Computed values

* clean CoSi2(111) surface with Si–Co–Si trilayer termination, reacted TiBr4 (split into Br3Ti (on Co and Si) and Br (on Co and Si)), coverage 0.91 per nm²: r2SCAN on r2SCAN+rVV10 geometries (remark: other products may be lower) work function Φ of the adsorbate/substrate system 5.22 eV
* uncovered (110) face of molybdenum, intact adsorbed (3-aminopropyl)triethoxysilane, coverage 0.65 per nm²: r2SCAN on r2SCAN+rVV10 geometries work function Φ of the adsorbate/substrate system 2.90 eV
* uncovered (110) face of tungsten, intact adsorbed HF, coverage 0.88 per nm²: r2SCAN on r2SCAN+rVV10 geometries (remark: at best metastable, as a reacted form is lower) work function Φ of the adsorbate/substrate system 4.83 eV
* uncovered (111) face of rhodium, adsorbed product of the step Pt(MeCp)Me3 → Pt(MeCp)Me2* + Me*, coverage 1.01 per nm²: r2SCAN on r2SCAN+rVV10 geometries (remark: the product may have lower forms) work function Φ of the adsorbate/substrate system 3.85 eV